A C substitutional on O (CO) in polar orthorhombic hafnium oxide (Pca2_1, No. 29) (on the O site with 4 Hf neighbours at a mean 2.18 Å, net spin 0 μB at charge +6 and 1 μB at charge +5, in a metastable form at charge +6) was studied in hybrid DFT (HSE06) (remark: it has rearranged away from the named sites; one charge is never the lowest (negative U); an unsure charge correction; a lower structure may be missing; such values missed their lab check), where its emission width at 0 K (electron capture at charge +6) equals 0.53 eV.
Within HSE06-D3(BJ)//r2SCAN+rVV10 with a ωB97M-V cluster correction, the etch step (*O)SnF3 + H2O(g) → *OH + SnF3(OH)(g) (H2O breaking the last Sn-O back bond; once the site has reacted with 2 HF; Sn in place of the reacting Si atom; the site also has a dative bond to *OH) on α-cristobalite SiO2(101) slab terminated by 4.9 single Si–OH groups per nm² of surface (1.63 nm² cell) (remark: r2SCAN+rVV10 missed its lab check on barriers; a higher saddle may lie on the way; other bonds change too; the saddle may be that of another motion) is found to have an activation barrier (from the adsorbed state) of 0.98 eV, a transition-state energy (relative to the separated reactants) of 0.08 eV and a reverse barrier (from an intermediate) of 0.46 eV.